First-principles data

CuAuWTe4 [I222] by r2SCAN -> density ρ 7.42 g/cc, energy relative to the most stable decomposition products 43 meV per atom, crystal binding energy relative to isolated atoms 3.55 eV/atom
triclinic Al7GeSc3Zn [P-1, No. 2] by r2SCAN -> density ρ 3.79 g/cc, energy relative to the most stable decomposition products 27 meV per atom, crystal binding energy relative to isolated atoms 4.00 eV/atom, Fermi-level density of states 0.34 per eV per atom
hexagonal InTl2 [P6_3/mmc, No. 194] by optB86b-vdW -> density ρ 10.07 g/cc, energy relative to the most stable decomposition products 8 meV per atom, Fermi-level density of states 0.44 per eV per atom
monoclinic Al3AsSSe2 [Cm, No. 8] by r²SCAN+rVV10 -> density ρ 3.47 g/cc, energy relative to the most stable decomposition products 21 meV per atom, crystal binding energy relative to isolated atoms 4.18 eV/atom